Simulation summary

compound; space group; system; method; remark; result
β-BaZn2As2; -; -; r²SCANh; -; net magnetization 0.00 Bohr magnetons per atom
tetragonal GaRuO4; I41md, no. 109; double counting: following, kelvin: 600; PBEsol+DMFT at 600 K, paramagnetic; -; "E_g (DMFT, paramagnetic) 0.3 eV; DMFT long-time local moment along one axis in the paramagnetic state, maximum over sites 2.3 Bohr magnetons; largest instantaneous local magnetic moment along one axis from DMFT 2.60 Bohr magnetons"
monoclinic CuBS2; P21/c, no. 14; -; r²SCAN; -; cell volume per atom 14.8 Å³/atom
tetragonal CsAc2CuSe4; I-42d, no. 122; -; r²SCAN+rVV10; -; "ρ 6.81 g/cc; cohesive energy of the solid 4.69 eV/atom"
olivine manganese(III) phosphate; -; -; r²SCAN+U+rVV10; -; theoretical bandgap 1.46 eV
triclinic Na9Ir2O9; P-1, no. 2; -; r²SCAN; -; "ρ 4.53 g/cc; cohesive energy of the solid 3.81 eV/atom"
monoclinic NiMn2Cl6; P2/m, no. 10; -; r²SCAN+U; -; cell volume per atom 22.3 Å³/atom
Mg2Ni3P; R-3m; -; PBE; -; formation energy from the elements -0.49 eV/atom
Nb2Fe2SnTe; I-42d; -; HSE06; -; theoretical smallest valence-to-conduction band separation at the same k-point 1.50 eV
Li4Ni2Pt3Ge; R-3m; -; r²SCAN; -; net magnetization 0.00 Bohr magnetons per atom
SrAgP; P-62m; -; HSE06; -; theoretical bandgap 0.00 eV
orthorhombic NaLiMn2Cl6; P21212, no. 18; -; a study of an altermagnet's splitting in HSE06 (with r²SCAN's k-mesh correction); from a coarse k-mesh; average altermagnetic splitting ⟨ΔE⟩ from HSE06 0.033 eV
rhombohedral LuAl(BO3)2; R-3, no. 148; -; G₀W₀@r²SCAN; -; "smallest direct energy gap from single-shot GW with r²SCAN orbitals and eigenvalues 9.13 eV; energy of the minimum direct gap above E_g in r²SCAN-based G₀W₀ 0.00 eV"
tetragonal Li2Sr2Ni2N3; I4/mmm, no. 139; double counting: following, kelvin: 600; PBEsol+DMFT at 600 K; -; minimum of the magnetic-ion character at the VBM and at the CBM (DMFT, 0 if gapless or if the gap is set by a wide band) 0.0 %
orthorhombic RbAuSe; Cmcm, no. 63; -; HSE06; -; formation energy from the elements -0.83 eV/atom
orthorhombic MoCoP; Pnma, no. 62; -; r²SCAN; -; formation energy from the elements -0.56 eV/atom